Calculated properties

Crystal & System & Method & Remark & Result \\
\hline
α-cristobalite SiO$_{2}$(101) with single silanols (one OH per surface Si) at 4.9 per nm² & reaction Ru(chd)(CO)3 → Ru(chd)(CO)2* + CO (neutral ligand's displacement; chd = 1,3-cyclohexadiene), 1.63 nm² simulation cell & r2SCAN+rVV10 & not checked against measurements & E$_{a}$ (relative to the adsorbed state) 1.54 eV; E$_{TS}$ − E(separated reactants) 0.89 eV; E$_{a}$,rev (from adsorbed products) 0.15 eV; overall energy barrier including desorption (largest rise from any state to a later one) 1.57 eV \\
Ge(111) terminated with one Cl per outermost Ge atom & etch step Cl2(g) → Cl (near the surface, with no covalent bond to it) + Cl (on its neighbour Ge), with the surface's Ge-Ge parted (the first reaction of Cl2 near the Ge-Ge back bond of (*Ge)3GeCl), in-plane supercell area: 1.25 nm2 & rev-vdW-DF2//r2SCAN+rVV10 & r2SCAN+rVV10 missed its lab check on barriers; another bond may react more easily; its electronic state is in doubt & activation energy E$_{a}$, referenced to the adsorbed state 1.28 eV; E$_{TS}$ − E$_{separated}$ reactants 1.14 eV; E$_{a}$,rev 0.16 eV; overall activation energy, taken as the largest climb from any state to a later one 1.28 eV \\
otherwise hydrogen-terminated Si(110) surface & reaction Si2Cl6(g) → Si2Cl5* + Cl* (dissociative adsorption) at two bonded surface atoms (bare Si and bare Si), computational cell spanning 1.25 nm^2 & HSE06-D3(BJ)//r2SCAN+rVV10 with a ωB97M-V cluster correction & r2SCAN+rVV10 missed its lab check on barriers & forward barrier from the adsorbed state 0.32 eV; barrier height measured from the separated reactants -0.23 eV; reverse barrier height 2.14 eV; effective barrier (largest climb from any state to a later one along the reaction path) 0.32 eV \\
a-HfO$_{2}$ with a surface OH coverage of 6.7 per nm² & reaction O-H* + Ru(EtCp)(NC4H4) → O-Ru(NC4H4)* + EtCpH (Ru(EtCp)(NC4H4) = (ethylcyclopentadienyl)(pyrrolyl)ruthenium), 1.19 nm² periodic slab model & rev-vdW-DF2//r2SCAN+rVV10 & r2SCAN+rVV10 missed its lab check on barriers; one patch of a glass that a learned potential made & activation energy E$_{a}$ referenced to the adsorbed state 2.27 eV; energy of the transition state with respect to the separated reactants 0.66 eV \\
Cu(111) (clean surface) & reaction SiMe2(nOct)(NMe2) → C12H28NSi* + H* (by C-H scission; SiMe2(nOct)(NMe2) = (dimethylamino)dimethyl(octyl)silane), 1.48 nm² periodic slab model & optB88-vdW//r2SCAN+rVV10 & r2SCAN+rVV10 missed its lab check on barriers; crowded by its periodic images & activation energy E$_{a}$ referenced to the adsorbed state 1.39 eV; energy of the transition state with respect to the separated reactants -0.28 eV \\
otherwise Cl-covered Si(001)-2×1 with rebonded SB steps & reaction Cl* + H* → HCl(g) (recombinative desorption) at two neighbouring rebonded atoms at a step's foot (Ge-Cl and Ge-H), 4.73 nm² cell & HSE06-D3(BJ)//r2SCAN+rVV10 with a ωB97M-V cluster correction & r2SCAN+rVV10 missed its lab check on barriers; a state with two lone dangling bonds may have a lower, spin-polarized form; the saddle may be that of another motion & E$_{a}$ 1.95 eV; E$_{a}$,rev (from adsorbed products) 0.06 eV \\
amorphous Si3N4 with 4.3 NH2 and 4.3 NH per nm² & reaction butanal → C4H8O* (in which the surface's Si-N bond parts), 1.16 nm² cell & optB88-vdW//r2SCAN+rVV10 & r2SCAN+rVV10 missed its lab check on barriers; its edge-sharing tetrahedra may be unusually reactive; one patch of a glass that a learned potential made; the slab has a lower form & activation energy E$_{a}$ referenced to the adsorbed state 0.89 eV; energy of the transition state with respect to the separated reactants 0.09 eV \\
amorphous Al2O3 with 7.2 OH per nm² & reaction O-H* + SiH2Cl2 → O-SiH2Cl* + HCl, 1.11 nm² cell & HSE06-D3(BJ)//r2SCAN+rVV10 & r2SCAN+rVV10 missed its lab check on barriers; includes a surface proton's move; one patch of a glass that a learned potential made; other bonds change too; the saddle covers only part of the step; the slab has a lower form & activation energy E$_{a}$ referenced to the adsorbed state 0.20 eV \\
Si(001)-(2×1):H surface, apart from the reacting sites & reaction B2H6(g) → BH3* + BH3(g) (dissociative adsorption; one BH3 stays on the Si atom) at the two atoms of one dimer (bare Si and bare P), 2.36 nm² simulation cell & r2SCAN+rVV10 & this method missed its lab check on barriers; a lower path may exist; no saddle was found & E$_{a}$ (relative to the adsorbed state) 1.36 eV; overall energy barrier including desorption (largest rise from any state to a later one) 1.36 eV \\
clean (100)-oriented TiN surface & reaction PhNMe2 → C8H10N* + H* (by C-H scission, on the surface's metal atoms; PhNMe2 = N,N-dimethylaniline), 1.16 nm² periodic slab model & rev-vdW-DF2//r2SCAN+rVV10 & r2SCAN+rVV10 missed its lab check on barriers & activation energy E$_{a}$ referenced to the adsorbed state 1.70 eV; energy of the transition state with respect to the separated reactants 0.50 eV \\